At the r²SCAN level, tetragonal BaAg2SnGe in P4/nmm shows an interband ε2 (3 eV) of 12 and an interband ε2 (5 eV) of 6.2. According to r²SCAN, Mg8Pd in I4/mmm has a formation energy of -0.14 eV/atom. At the r2SCAN+rVV10 level, orthorhombic Cs2Pd2RhS4 in Fmmm shows a field gradient Vzz (S) of 4.75 ×10²¹ V/m², a field gradient's asymmetry (S) of 0.77, a quadrupole coupling size (S) of 7.97 MHz and a highest NQR line (S) of 4.36 MHz. At the r2SCAN+U shifted to the HSE06 gap level, triclinic Co3(P2O7)2 in P-1 shows a refractive index at long wavelengths of 1.88, an electronic permittivity of 3.52, a refractive index at 589 nm of 2.07, a birefringence at long wavelengths of 0.347, a birefringence at 589 nm of 1.042 and an onset of direct absorption at 1 per μm of 1.86 eV.